Computed values

## Ti2O3 in P-4m2
PBEsol results
density: 5.30 g/cm³
states at Fermi level: 0.22 per eV per atom
experiment: Ti2O3 (corundum, R-3c): density 4.574 g/cm³ (298 K, X-ray diffraction)

## lithium rhenium oxide (LiReO4) in P2/c, monoclinic
HSE06 results
calculated least direct gap: 3.85 eV